Simulation summary

Formula & Case & Method & Remark & Arrhenius-form activation energy for release of the gaseous product from the surface at 250 °C [eV] & log10 of the rate coefficient for desorption of the gaseous product in s⁻¹ at 250 °C \\
\hline
NH₂-functionalized α-cristobalite SiO₂(101) (4.9 groups nm⁻²) & reaction N-H* + HfCl4 → N-HfCl3* + HCl, 1.63 nm² surface unit cell, gas-phase pressure of 10 Pa & transition-state theory on optB88-vdW//r2SCAN+rVV10 & not checked against measurements; the slab has a lower form; the surface is metastable, as it has a lower form & 0.27 & 12.7 \\
amorphous Si3N4 with 4.3 NH2 and 4.3 NH per nm² & reaction N-H* + SiMe3(NEt2) → N-SiMe3* + HNEt2 (SiMe3(NEt2) = (diethylamino)trimethylsilane), 1.16 nm² cell, gas at 10 Pa & transition-state theory on HSE06-D3(BJ)//r2SCAN+rVV10 & not checked against measurements; its edge-sharing tetrahedra may be unusually reactive; one patch of a glass that a learned potential made; the slab has a lower form & 0.53 & 12.0 \\